Calculated properties

Al8 As3 P5 (Pm, no. 6)
functional: HISS
remark: doubtful: it includes the strain energy of another functional's geometry
energy relative to the Amm2 order with 38% unlike pairs: -0.307 meV/atom